Relaxed structures from a DFT study of an adatom of Al on free-standing monolayer GaTe

They can include metastable forms and reference structures, such as a clean host or a free molecule. Learned potentials proposed many of the starting structures, and made any amorphous part.

A slab (AlGa72Te72, charge +1), relaxed in r2SCAN+rVV10:
145
Lattice="24.3866 0 0 -12.1933 21.1194 0 0 0 21" pbc="T T F"
Te 0.001 2.38 7.049
Te 10.132 19.927 7.049
Te 8.136 2.346 7.097
Te 12.194 2.345 7.098
Te 16.253 2.346 7.097
Te 4.08 2.353 7.07
Te 20.309 2.353 7.069
Te -2.036 5.879 7.089
Te 2.038 5.879 7.088
Te 6.102 5.869 7.096
Te 10.164 5.866 7.097
Te 14.225 5.866 7.097
Te 18.287 5.87 7.096
Te -4.064 9.389 7.098
Te 0.001 9.392 7.096
Te 4.067 9.389 7.098
Te 8.13 9.385 7.098
Te 12.194 9.383 7.097
Te 16.259 9.385 7.098
Te -6.093 12.902 7.099
Te -2.031 12.906 7.1
Te 2.033 12.905 7.1
Te 6.095 12.902 7.099
Te 10.16 12.899 7.097
Te 14.229 12.899 7.097
Te -8.118 16.414 7.089
Te -4.058 16.422 7.097
Te 0.001 16.424 7.101
Te 4.06 16.422 7.096
Te 8.12 16.413 7.089
Te 12.195 16.407 7.069
Te -10.13 19.927 7.051
Te -6.081 19.942 7.089
Te -2.027 19.944 7.099
Te 2.029 19.944 7.099
Te 6.083 19.942 7.09
Ga 0.001 -0.001 8.195
Ga 4.08 0.006 8.316
Ga 20.31 0.006 8.315
Ga 2.048 3.527 8.315
Ga 22.341 3.526 8.315
Ga 0.001 7.048 8.348
Ga -6.088 17.594 8.349
Ga 6.089 17.593 8.349
Ga 10.162 17.582 8.314
Ga 14.227 17.581 8.315
Ga 8.141 0.002 8.357
Ga 12.194 0.001 8.362
Ga 16.247 0.002 8.357
Ga 6.11 3.525 8.351
Ga 10.168 3.523 8.36
Ga 14.221 3.523 8.359
Ga 18.279 3.525 8.35
Ga 4.074 7.046 8.356
Ga 8.137 7.041 8.359
Ga 12.194 7.038 8.36
Ga 16.252 7.041 8.359
Ga 20.315 7.046 8.356
Ga -2.032 10.561 8.36
Ga 2.034 10.561 8.36
Ga 6.1 10.557 8.361
Ga 10.163 10.551 8.359
Ga 14.226 10.551 8.359
Ga 18.289 10.557 8.361
Ga -4.062 14.076 8.361
Ga 0.001 14.078 8.362
Ga 4.064 14.076 8.361
Ga 8.127 14.067 8.357
Ga 12.194 14.064 8.351
Ga 16.262 14.067 8.357
Ga -2.029 17.598 8.361
Ga 2.03 17.598 8.361
Ga 0 -0.001 10.605
Ga 4.134 0.049 10.744
Ga 20.256 0.049 10.744
Ga 2.111 3.553 10.743
Ga 22.279 3.552 10.743
Ga 10.171 17.514 10.743
Ga 14.216 17.513 10.744
Ga 8.144 0.004 10.784
Ga 12.195 0.002 10.788
Ga 16.245 0.004 10.784
Ga 6.128 3.536 10.779
Ga 10.171 3.524 10.786
Ga 14.218 3.524 10.786
Ga 18.261 3.536 10.779
Ga 0.001 7.047 10.773
Ga 4.077 7.048 10.783
Ga 8.139 7.043 10.786
Ga 12.194 7.038 10.787
Ga 16.25 7.043 10.785
Ga 20.312 7.048 10.783
Ga 10.163 10.548 10.786
Ga 14.226 10.548 10.786
Ga -2.032 10.56 10.787
Ga 2.034 10.56 10.787
Ga 6.101 10.557 10.788
Ga 18.288 10.556 10.788
Ga 12.195 14.042 10.779
Ga -4.062 14.076 10.787
Ga 0.001 14.078 10.788
Ga 4.065 14.076 10.787
Ga 8.128 14.063 10.784
Ga 16.261 14.063 10.784
Ga -6.089 17.594 10.774
Ga -2.029 17.598 10.787
Ga 2.031 17.598 10.787
Ga 6.091 17.594 10.774
Te 0.002 2.333 11.929
Te -10.171 19.95 11.928
Te 10.173 19.95 11.93
Te 8.137 2.347 12.048
Te 16.252 2.347 12.048
Te 4.084 2.357 12.047
Te 20.305 2.356 12.047
Te -2.031 5.863 12.037
Te 2.032 5.863 12.037
Te 6.103 5.87 12.048
Te 18.286 5.87 12.047
Te 0.001 9.381 12.047
Te 10.16 12.897 12.048
Te 14.229 12.897 12.048
Te -8.129 16.426 12.038
Te -4.067 16.427 12.047
Te 4.069 16.427 12.047
Te 8.132 16.427 12.038
Te 12.194 16.402 12.047
Te -6.098 19.945 12.038
Te 6.1 19.945 12.037
Te 12.195 2.346 12.052
Te 10.164 5.866 12.051
Te 14.225 5.866 12.051
Te -4.063 9.385 12.05
Te 4.065 9.386 12.05
Te 8.13 9.384 12.051
Te 12.194 9.383 12.051
Te 16.258 9.384 12.051
Te -6.095 12.904 12.051
Te -2.031 12.905 12.05
Te 2.033 12.905 12.05
Te 6.097 12.905 12.051
Te 0.001 16.425 12.051
Te -2.03 19.944 12.051
Te 2.033 19.944 12.051
Al 0.004 -0.002 13.951

A slab (AlGa72Te72, charge +1), relaxed in r2SCAN+rVV10:
145
Lattice="24.3866 0 0 -12.1933 21.1194 0 0 0 21" pbc="T T F"
Te 4.078 2.346 7.107
Te 8.133 2.348 7.112
Te 12.191 2.348 7.112
Te 16.246 2.347 7.107
Te 0.01 2.353 7.097
Te 20.315 2.352 7.093
Te -2.031 5.891 7.084
Te 2.038 5.88 7.107
Te 6.101 5.87 7.113
Te 10.162 5.869 7.112
Te 14.223 5.87 7.112
Te 18.286 5.88 7.106
Te -4.065 9.395 7.113
Te 0.002 9.395 7.113
Te 4.066 9.391 7.112
Te 8.13 9.387 7.112
Te 12.194 9.387 7.112
Te 16.258 9.392 7.112
Te -6.094 12.908 7.114
Te -2.031 12.91 7.115
Te 2.031 12.908 7.115
Te 6.095 12.905 7.111
Te 10.162 12.903 7.11
Te 14.23 12.905 7.111
Te -8.121 16.422 7.112
Te -4.061 16.427 7.115
Te -0.001 16.427 7.115
Te 4.059 16.422 7.112
Te 8.122 16.417 7.105
Te 12.203 16.417 7.104
Te -10.14 19.936 7.083
Te -6.088 19.945 7.112
Te -2.031 19.946 7.115
Te 2.026 19.946 7.113
Te 6.079 19.937 7.084
Te 10.162 19.939 7.091
Ga -2.033 3.543 8.309
Ga 2.047 3.529 8.338
Ga 18.279 3.529 8.336
Ga 10.162 17.587 8.334
Ga -12.174 21.108 8.31
Ga 8.113 21.11 8.312
Ga 8.135 0.003 8.375
Ga 12.189 0.003 8.375
Ga 6.11 3.526 8.372
Ga 10.162 3.525 8.375
Ga 14.214 3.526 8.372
Ga 4.075 7.05 8.372
Ga 8.134 7.043 8.375
Ga 12.19 7.043 8.374
Ga 16.248 7.049 8.371
Ga -4.064 7.051 8.362
Ga 0.002 7.05 8.363
Ga -6.099 10.565 8.375
Ga -2.031 10.567 8.374
Ga 2.037 10.565 8.375
Ga 6.101 10.56 8.374
Ga 10.162 10.556 8.373
Ga 14.224 10.559 8.374
Ga -8.126 14.076 8.375
Ga -4.063 14.081 8.377
Ga 0.001 14.081 8.378
Ga 4.064 14.076 8.375
Ga 8.128 14.068 8.369
Ga 12.196 14.067 8.369
Ga -10.152 17.595 8.361
Ga -6.091 17.598 8.374
Ga -2.031 17.601 8.378
Ga 2.029 17.598 8.374
Ga 6.09 17.595 8.361
Ga -8.119 21.117 8.362
Ga 4.057 21.117 8.362
Ga -2.034 3.581 10.73
Ga -12.143 21.087 10.731
Ga 8.081 21.09 10.733
Ga 4.08 -0.001 10.789
Ga 8.136 0.004 10.801
Ga 12.189 0.004 10.802
Ga 16.244 0 10.789
Ga 6.121 3.53 10.799
Ga 10.162 3.526 10.801
Ga 14.203 3.53 10.799
Ga 2.142 3.584 10.766
Ga 18.185 3.584 10.764
Ga 8.136 7.045 10.801
Ga 12.189 7.045 10.801
Ga -4.07 7.056 10.79
Ga 0.007 7.055 10.79
Ga 4.085 7.058 10.799
Ga 16.239 7.057 10.798
Ga -6.1 10.565 10.801
Ga -2.031 10.568 10.8
Ga 2.038 10.565 10.802
Ga 6.102 10.559 10.801
Ga 10.162 10.554 10.8
Ga 14.222 10.559 10.8
Ga -8.127 14.075 10.801
Ga -4.063 14.082 10.804
Ga 0.001 14.082 10.804
Ga 4.064 14.075 10.801
Ga 8.127 14.056 10.796
Ga 12.198 14.056 10.796
Ga 10.162 17.479 10.762
Ga -10.151 17.588 10.788
Ga -6.091 17.598 10.8
Ga -2.031 17.601 10.804
Ga 2.028 17.598 10.8
Ga 6.089 17.588 10.788
Te 0.012 2.353 11.962
Te 20.311 2.353 11.968
Te 10.162 19.933 11.972
Te 4.083 2.345 12.063
Te 8.136 2.349 12.066
Te 12.189 2.349 12.067
Te 16.242 2.346 12.061
Te -2.031 5.871 12.055
Te 2.04 5.885 12.063
Te 6.102 5.871 12.064
Te 10.162 5.869 12.065
Te 14.222 5.871 12.064
Te 18.284 5.884 12.062
Te -4.064 9.389 12.061
Te 0.001 9.389 12.061
Te 4.069 9.393 12.066
Te 8.131 9.388 12.065
Te 12.193 9.388 12.065
Te 16.255 9.393 12.066
Te -6.095 12.908 12.066
Te -2.031 12.908 12.066
Te 2.033 12.908 12.066
Te 6.096 12.904 12.065
Te 10.162 12.902 12.062
Te 14.228 12.903 12.065
Te -8.128 16.427 12.06
Te -4.063 16.428 12.066
Te 0.001 16.428 12.066
Te 4.066 16.427 12.06
Te 8.12 16.414 12.058
Te 12.204 16.413 12.058
Te -10.157 19.944 12.054
Te -6.095 19.948 12.06
Te -2.031 19.947 12.066
Te 2.033 19.948 12.061
Te 6.095 19.945 12.054
Al 22.359 1.179 13.917

A slab (AlGa72Te72, net moment 1 μB), relaxed in r2SCAN+rVV10:
145
Lattice="24.3866 0 0 -12.1933 21.1194 0 0 0 21" pbc="T T F"
Te 8.132 2.35 7.041
Te 16.255 2.35 7.04
Te 0 2.364 7.04
Te 4.073 2.368 7.002
Te 12.193 2.351 7.032
Te 20.313 2.369 6.999
Te -2.036 5.866 7.042
Te 2.036 5.866 7.044
Te 6.097 5.873 7.041
Te 10.164 5.871 7.038
Te 14.223 5.871 7.038
Te 18.289 5.873 7.041
Te 0 9.382 7.049
Te 8.13 9.392 7.042
Te 12.193 9.39 7.047
Te 16.257 9.392 7.041
Te -6.097 12.905 7.044
Te -2.03 12.904 7.047
Te 2.031 12.904 7.047
Te 6.098 12.905 7.044
Te 10.159 12.907 7.047
Te 14.228 12.908 7.047
Te -4.063 16.426 7.039
Te 0 16.424 7.045
Te 4.064 16.426 7.04
Te 12.193 16.424 7.027
Te -10.146 19.938 7.042
Te -6.077 19.943 7.017
Te -2.03 19.946 7.034
Te 2.031 19.946 7.035
Te 6.078 19.943 7.016
Te 10.146 19.939 7.041
Te -4.063 9.387 7.051
Te 4.064 9.387 7.051
Te -8.124 16.422 7.051
Te 8.125 16.423 7.053
Ga 0 0.004 8.232
Ga 4.092 0.024 8.27
Ga 8.135 0.001 8.293
Ga 12.193 0.004 8.297
Ga 16.253 0.001 8.293
Ga 20.294 0.025 8.27
Ga 2.05 3.519 8.3
Ga 6.096 3.524 8.292
Ga 10.167 3.525 8.297
Ga 14.22 3.525 8.297
Ga 18.29 3.524 8.291
Ga 22.335 3.519 8.298
Ga -4.065 7.039 8.305
Ga 0 7.033 8.31
Ga 4.066 7.039 8.306
Ga 8.132 7.044 8.302
Ga 12.194 7.041 8.301
Ga 16.254 7.044 8.301
Ga -6.098 10.56 8.306
Ga -2.029 10.559 8.309
Ga 2.03 10.559 8.309
Ga 6.099 10.56 8.307
Ga 10.16 10.56 8.306
Ga 14.227 10.56 8.305
Ga -8.125 14.073 8.308
Ga -4.064 14.08 8.305
Ga 0 14.079 8.306
Ga 4.065 14.08 8.305
Ga 8.126 14.073 8.308
Ga 12.193 14.081 8.31
Ga -6.089 17.608 8.296
Ga -2.032 17.602 8.299
Ga 2.033 17.602 8.299
Ga 6.089 17.609 8.297
Ga 10.166 17.59 8.294
Ga 14.221 17.588 8.294
Ga -0.001 0.023 10.651
Ga 4.119 0.046 10.707
Ga 8.138 0.001 10.72
Ga 12.194 0.004 10.726
Ga 16.25 0.001 10.72
Ga 20.271 0.045 10.708
Ga 2.057 3.523 10.733
Ga 6.104 3.52 10.721
Ga 10.169 3.524 10.724
Ga 14.218 3.524 10.724
Ga 18.284 3.521 10.719
Ga 22.33 3.524 10.732
Ga -0.001 7.036 10.74
Ga 4.066 7.036 10.732
Ga 8.133 7.044 10.73
Ga 12.194 7.04 10.728
Ga 16.254 7.044 10.73
Ga 20.321 7.036 10.731
Ga -6.097 10.559 10.734
Ga -2.03 10.559 10.735
Ga 2.03 10.559 10.736
Ga 6.098 10.559 10.734
Ga 10.161 10.559 10.732
Ga 14.226 10.558 10.732
Ga -8.123 14.068 10.734
Ga -4.063 14.081 10.734
Ga 0 14.079 10.732
Ga 4.064 14.081 10.734
Ga 8.125 14.069 10.735
Ga 12.194 14.082 10.744
Ga 10.178 17.534 10.724
Ga 14.21 17.531 10.723
Ga -6.088 17.608 10.723
Ga -2.031 17.604 10.727
Ga 2.032 17.604 10.727
Ga 6.088 17.609 10.723
Te -10.168 19.933 11.935
Te 10.171 19.933 11.941
Te 0 2.319 11.996
Te 8.136 2.347 11.977
Te 16.252 2.348 11.976
Te 4.079 2.365 12.011
Te 12.194 2.351 11.99
Te 20.307 2.365 12.01
Te -2.038 5.862 12
Te 2.038 5.862 12
Te 6.1 5.863 11.985
Te 10.165 5.867 11.989
Te 14.222 5.867 11.989
Te 18.287 5.863 11.984
Te -4.064 9.383 11.989
Te 0 9.387 11.999
Te 4.065 9.383 11.99
Te 8.131 9.39 11.995
Te 12.194 9.385 11.989
Te 16.256 9.39 11.995
Te -6.094 12.904 11.998
Te -2.03 12.906 11.994
Te 2.031 12.907 11.994
Te 6.096 12.905 11.998
Te 10.158 12.903 11.996
Te 14.23 12.902 11.996
Te -8.119 16.425 11.985
Te -4.064 16.433 11.99
Te 0 16.429 11.985
Te 4.065 16.433 11.99
Te 8.121 16.427 11.985
Te 12.193 16.424 12.044
Te -2.032 19.95 11.987
Te -6.083 19.95 11.991
Te 2.034 19.95 11.986
Te 6.084 19.951 11.991
Al 12.205 20.64 14.001

A slab (AlGa72Te72, net moment 1 μB), relaxed in r2SCAN+rVV10:
145
Lattice="24.3866 0 0 -12.1933 21.1194 0 0 0 21" pbc="T T F"
Te 0.001 2.349 7.038
Te 4.076 2.34 7.024
Te 8.128 2.345 7.034
Te 12.193 2.345 7.034
Te 16.245 2.338 7.022
Te 20.319 2.349 7.033
Te -2.032 5.879 7.04
Te 2.034 5.88 7.024
Te 6.096 5.866 7.041
Te 10.161 5.867 7.035
Te 14.226 5.866 7.041
Te 18.289 5.881 7.022
Te -4.067 9.386 7.037
Te 0.003 9.386 7.038
Te 4.064 9.385 7.037
Te 8.13 9.386 7.036
Te 12.192 9.386 7.035
Te 16.258 9.386 7.036
Te -6.096 12.906 7.042
Te -2.032 12.907 7.04
Te 2.032 12.905 7.043
Te 6.097 12.906 7.035
Te 10.161 12.907 7.042
Te 14.226 12.907 7.035
Te -8.13 16.424 7.036
Te -4.063 16.425 7.04
Te -0.001 16.425 7.04
Te 4.065 16.423 7.035
Te 8.12 16.419 7.026
Te 12.203 16.42 7.026
Te -10.148 19.939 7.034
Te -6.095 19.947 7.035
Te -2.033 19.945 7.041
Te 2.03 19.947 7.035
Te 6.085 19.939 7.034
Te 10.16 19.946 7.039
Ga 4.072 0.002 8.296
Ga 8.128 0 8.297
Ga 12.194 0 8.297
Ga 16.25 0.003 8.295
Ga 20.312 -0.001 8.274
Ga -2.036 3.526 8.279
Ga 2.046 3.529 8.283
Ga 6.098 3.517 8.294
Ga 10.161 3.519 8.296
Ga 14.224 3.516 8.293
Ga 18.274 3.529 8.283
Ga 0.007 7.043 8.299
Ga 4.064 7.042 8.297
Ga 8.131 7.041 8.296
Ga 12.191 7.041 8.295
Ga 16.259 7.042 8.295
Ga 20.315 7.044 8.299
Ga -6.098 10.558 8.299
Ga -2.032 10.558 8.299
Ga 2.033 10.558 8.3
Ga 6.097 10.56 8.297
Ga 10.161 10.557 8.297
Ga 14.226 10.56 8.296
Ga -8.13 14.079 8.298
Ga -4.063 14.079 8.3
Ga -0.001 14.08 8.3
Ga 4.066 14.079 8.298
Ga 8.126 14.079 8.296
Ga 12.196 14.079 8.296
Ga -6.097 17.599 8.298
Ga -2.032 17.597 8.3
Ga 2.033 17.599 8.298
Ga 6.096 17.592 8.294
Ga 10.161 17.586 8.285
Ga 14.226 17.592 8.296
Ga -12.184 21.115 8.272
Ga 4.078 0.002 10.723
Ga 8.129 0.001 10.724
Ga 12.193 0.001 10.724
Ga 16.244 0.004 10.724
Ga -2.034 3.548 10.706
Ga 2.078 3.543 10.722
Ga 6.103 3.52 10.721
Ga 10.162 3.518 10.725
Ga 14.223 3.52 10.72
Ga 18.253 3.54 10.724
Ga 0.011 7.045 10.727
Ga 4.066 7.042 10.724
Ga 8.133 7.041 10.723
Ga 12.19 7.041 10.722
Ga 16.257 7.041 10.722
Ga 20.311 7.046 10.727
Ga -6.098 10.559 10.726
Ga -2.032 10.558 10.728
Ga 2.034 10.559 10.727
Ga 6.096 10.559 10.725
Ga 10.161 10.556 10.724
Ga 14.227 10.56 10.725
Ga -8.13 14.078 10.725
Ga -4.063 14.079 10.727
Ga -0.001 14.08 10.727
Ga 4.066 14.078 10.725
Ga 8.126 14.075 10.723
Ga 12.196 14.074 10.723
Ga 10.162 17.542 10.723
Ga -6.097 17.599 10.728
Ga -2.032 17.598 10.726
Ga 2.033 17.599 10.727
Ga 6.095 17.586 10.722
Ga 14.228 17.586 10.723
Ga -12.16 21.102 10.696
Ga 8.098 21.106 10.699
Te -0.019 2.332 11.973
Te 4.083 2.343 11.995
Te 8.127 2.347 11.985
Te 12.196 2.347 11.984
Te 16.241 2.343 11.996
Te 20.348 2.33 11.984
Te -2.032 5.873 11.983
Te 2.038 5.879 11.998
Te 6.099 5.867 11.979
Te 10.162 5.867 11.983
Te 14.224 5.867 11.978
Te 18.284 5.879 11.997
Te -4.069 9.386 11.99
Te 0.004 9.385 11.99
Te 4.065 9.384 11.986
Te 8.131 9.385 11.985
Te 12.192 9.385 11.984
Te 16.257 9.383 11.985
Te -6.098 12.906 11.983
Te -2.032 12.907 11.988
Te 2.034 12.906 11.983
Te 6.099 12.907 11.986
Te 10.161 12.905 11.98
Te 14.224 12.907 11.986
Te -8.131 16.423 11.989
Te -4.063 16.425 11.988
Te -0.001 16.425 11.987
Te 4.068 16.423 11.988
Te 8.118 16.414 11.998
Te 12.205 16.413 11.998
Te -10.152 19.94 11.981
Te -6.094 19.948 11.989
Te -2.032 19.947 11.982
Te 2.029 19.949 11.988
Te 6.088 19.94 11.98
Te 10.162 19.97 11.962
Al 22.367 1.154 13.978

A slab (AlGa72Te72, net moment 1 μB), relaxed in r2SCAN+rVV10:
145
Lattice="24.3866 0 0 -12.1933 21.1194 0 0 0 21" pbc="T T F"
Te 4.065 2.348 7.026
Te 8.128 2.341 7.046
Te 12.187 2.342 7.04
Te 16.25 2.342 7.039
Te 20.298 2.342 6.997
Te -0.003 2.362 7.04
Te -2.041 5.881 7.016
Te 6.093 5.866 7.046
Te 10.157 5.862 7.045
Te 14.219 5.865 7.037
Te 18.284 5.865 7.039
Te -4.067 9.385 7.035
Te -0.002 9.384 7.04
Te 4.064 9.383 7.044
Te 8.123 9.381 7.042
Te 12.19 9.38 7.038
Te 16.252 9.382 7.032
Te -6.098 12.902 7.034
Te -2.032 12.904 7.045
Te 2.032 12.906 7.046
Te 10.155 12.901 7.041
Te 14.223 12.9 7.041
Te -8.119 16.41 7.019
Te -4.065 16.422 7.039
Te 0.002 16.423 7.046
Te 4.067 16.425 7.048
Te 8.13 16.422 7.045
Te 12.178 16.408 7.005
Te -10.149 19.935 7.043
Te -6.091 19.941 7.048
Te -2.033 19.945 7.042
Te 2.031 19.942 7.049
Te 6.093 19.946 7.039
Te 10.144 19.935 7.037
Te 2.032 5.868 7.053
Te 6.095 12.905 7.051
Ga 12.188 21.117 8.23
Ga 4.073 0.008 8.29
Ga 12.191 -0.001 8.305
Ga 16.257 -0.001 8.302
Ga 20.311 0.015 8.295
Ga 2.041 3.517 8.295
Ga 6.095 3.517 8.309
Ga 10.16 3.516 8.304
Ga 14.219 3.518 8.3
Ga 18.286 3.515 8.289
Ga 22.317 3.528 8.272
Ga -0.014 7.038 8.297
Ga 4.068 7.043 8.308
Ga 8.127 7.038 8.305
Ga 12.191 7.037 8.3
Ga 16.25 7.04 8.296
Ga 20.317 7.041 8.292
Ga -2.036 10.555 8.299
Ga 2.03 10.557 8.305
Ga 6.096 10.556 8.306
Ga 10.158 10.553 8.302
Ga 14.223 10.551 8.297
Ga 18.285 10.555 8.297
Ga -4.068 14.075 8.299
Ga 0 14.077 8.305
Ga 4.063 14.08 8.308
Ga 8.129 14.077 8.306
Ga 12.188 14.076 8.293
Ga 16.259 14.072 8.293
Ga -6.1 17.587 8.295
Ga -2.033 17.597 8.304
Ga 2.033 17.595 8.307
Ga 6.1 17.602 8.309
Ga 10.169 17.585 8.3
Ga 14.217 17.563 8.273
Ga -4.058 21.117 8.306
Ga 12.17 21.108 10.649
Ga 4.12 0.045 10.72
Ga 8.141 -0.002 10.733
Ga 12.192 -0.001 10.732
Ga 16.259 0 10.729
Ga 20.303 0.015 10.73
Ga 2.096 3.536 10.725
Ga 6.095 3.515 10.743
Ga 10.162 3.518 10.73
Ga 14.219 3.518 10.728
Ga 18.284 3.522 10.717
Ga 22.29 3.538 10.711
Ga -0.014 7.04 10.724
Ga 4.071 7.046 10.735
Ga 8.129 7.038 10.731
Ga 12.192 7.037 10.727
Ga 16.249 7.041 10.723
Ga 20.315 7.043 10.719
Ga 14.225 10.548 10.724
Ga -2.037 10.555 10.727
Ga 2.029 10.557 10.734
Ga 6.096 10.556 10.733
Ga 10.158 10.552 10.73
Ga 18.286 10.555 10.726
Ga -4.069 14.074 10.727
Ga -0.001 14.077 10.731
Ga 4.062 14.079 10.735
Ga 8.132 14.078 10.732
Ga 12.195 14.069 10.721
Ga 16.26 14.068 10.72
Ga 14.211 17.524 10.71
Ga -6.099 17.586 10.721
Ga -2.034 17.596 10.732
Ga 2.032 17.596 10.734
Ga 6.097 17.6 10.739
Ga 10.168 17.574 10.733
Te 0.017 2.341 11.944
Te -10.153 19.957 11.929
Te 4.067 2.346 12.043
Te 8.135 2.342 11.995
Te 12.188 2.344 11.993
Te 16.258 2.348 11.982
Te 20.295 2.347 12.008
Te -2.045 5.872 11.991
Te 2.027 5.87 11.985
Te 6.097 5.868 11.996
Te 10.161 5.864 11.988
Te 14.222 5.866 11.988
Te 18.285 5.868 11.976
Te -4.068 9.38 11.986
Te -0.007 9.38 11.99
Te 4.064 9.386 11.998
Te 8.126 9.381 11.994
Te 12.193 9.38 11.989
Te 16.253 9.382 11.99
Te -6.101 12.902 11.988
Te -2.035 12.902 11.985
Te 2.03 12.905 11.994
Te 6.098 12.906 11.99
Te 10.164 12.903 11.986
Te 14.228 12.897 11.978
Te -8.125 16.409 11.99
Te -4.071 16.42 11.989
Te 0 16.422 11.993
Te 4.062 16.424 11.998
Te 8.134 16.423 11.999
Te 12.181 16.401 12.012
Te -6.09 19.936 11.985
Te -2.03 19.943 11.997
Te 2.035 19.945 11.988
Te 6.094 19.951 12
Te 10.184 19.957 11.995
Al 0.439 0.219 14.003

A slab (AlGa72Te72, charge +1), relaxed in HSE06:
145
Lattice="24.5458 0 0 -12.2729 21.2573 0 0 0 21" pbc="T T F"
Te 0.009 2.367 7.072
Te 4.103 2.361 7.088
Te 8.185 2.363 7.093
Te 12.27 2.363 7.093
Te 16.352 2.361 7.088
Te 20.446 2.367 7.071
Te -2.045 5.929 7.065
Te 2.051 5.916 7.088
Te 6.14 5.907 7.095
Te 10.228 5.906 7.094
Te 14.315 5.907 7.094
Te 18.404 5.917 7.087
Te 8.183 9.447 7.094
Te 12.272 9.448 7.094
Te -4.093 9.455 7.091
Te 0.002 9.455 7.091
Te 4.093 9.451 7.093
Te 16.362 9.451 7.093
Te -6.136 12.991 7.093
Te -2.045 12.993 7.093
Te 2.045 12.991 7.093
Te 6.135 12.988 7.093
Te 10.228 12.987 7.095
Te 14.32 12.988 7.093
Te -8.176 16.528 7.092
Te -4.089 16.533 7.093
Te -0.001 16.533 7.093
Te 4.086 16.529 7.092
Te 8.175 16.524 7.088
Te 12.28 16.524 7.087
Te -10.207 20.065 7.064
Te -6.129 20.075 7.091
Te -2.045 20.076 7.093
Te 2.039 20.075 7.092
Te 6.117 20.065 7.065
Te 10.227 20.066 7.071
Ga 8.187 0.002 8.348
Ga 12.268 0.002 8.348
Ga 6.148 3.548 8.346
Ga 10.228 3.547 8.348
Ga 14.306 3.548 8.346
Ga -2.046 3.563 8.279
Ga 2.058 3.55 8.31
Ga 18.397 3.551 8.31
Ga -4.093 7.096 8.335
Ga 0.002 7.096 8.335
Ga 4.101 7.094 8.346
Ga 8.186 7.088 8.35
Ga 12.269 7.089 8.349
Ga 16.354 7.094 8.346
Ga -6.14 10.632 8.347
Ga -2.045 10.635 8.345
Ga 2.05 10.633 8.348
Ga 6.14 10.627 8.349
Ga 10.228 10.624 8.349
Ga 14.315 10.627 8.348
Ga -8.18 14.166 8.348
Ga -4.09 14.172 8.348
Ga 0 14.172 8.348
Ga 4.09 14.167 8.348
Ga 8.181 14.159 8.346
Ga 12.275 14.159 8.346
Ga -10.22 17.708 8.334
Ga -6.131 17.712 8.346
Ga -2.045 17.714 8.348
Ga 2.041 17.712 8.346
Ga 6.129 17.709 8.335
Ga 10.228 17.7 8.31
Ga -12.255 21.247 8.28
Ga 8.165 21.248 8.281
Ga -8.172 21.254 8.334
Ga 4.082 21.254 8.335
Ga -2.047 3.6 10.726
Ga -12.224 21.228 10.726
Ga 8.133 21.23 10.727
Ga 4.107 -0.001 10.788
Ga 8.188 0.002 10.8
Ga 12.268 0.002 10.8
Ga 16.349 0 10.788
Ga 10.228 3.548 10.801
Ga 2.151 3.604 10.766
Ga 6.159 3.551 10.8
Ga 14.297 3.551 10.799
Ga 18.306 3.603 10.765
Ga -4.098 7.1 10.788
Ga 0.007 7.1 10.788
Ga 4.11 7.101 10.8
Ga 8.188 7.089 10.802
Ga 12.267 7.089 10.802
Ga 16.346 7.101 10.799
Ga -6.141 10.633 10.8
Ga -2.045 10.635 10.797
Ga 2.05 10.633 10.8
Ga 6.141 10.627 10.801
Ga 10.228 10.622 10.802
Ga 14.314 10.627 10.801
Ga 8.178 14.149 10.799
Ga 12.277 14.148 10.799
Ga -8.18 14.166 10.8
Ga -4.09 14.172 10.8
Ga 0 14.172 10.8
Ga 4.09 14.166 10.8
Ga 10.228 17.595 10.765
Ga -10.218 17.701 10.788
Ga -6.131 17.712 10.798
Ga -2.045 17.714 10.8
Ga 2.041 17.712 10.798
Ga 6.128 17.702 10.788
Te 0.004 2.365 11.96
Te 20.45 2.366 11.962
Te -2.045 5.908 12.043
Te -10.224 20.075 12.043
Te 6.135 20.075 12.044
Te 10.228 20.071 11.962
Te 4.106 2.359 12.056
Te 8.187 2.362 12.059
Te 12.268 2.362 12.059
Te 16.349 2.36 12.056
Te 2.051 5.92 12.056
Te 6.14 5.907 12.058
Te 10.228 5.906 12.059
Te 14.315 5.907 12.057
Te 18.404 5.92 12.056
Te -4.091 9.449 12.052
Te 0 9.448 12.052
Te 8.183 9.448 12.059
Te 12.273 9.448 12.059
Te 4.093 9.453 12.059
Te 16.362 9.453 12.059
Te -6.135 12.991 12.056
Te -2.045 12.991 12.056
Te 2.045 12.991 12.057
Te 6.134 12.987 12.059
Te 10.228 12.986 12.058
Te 14.322 12.987 12.059
Te -8.181 16.533 12.052
Te -4.091 16.534 12.056
Te 0 16.534 12.056
Te 4.091 16.533 12.052
Te 8.172 16.522 12.056
Te 12.283 16.522 12.055
Te -6.136 20.077 12.052
Te -2.045 20.076 12.056
Te 2.045 20.077 12.052
Al 22.506 1.182 13.936
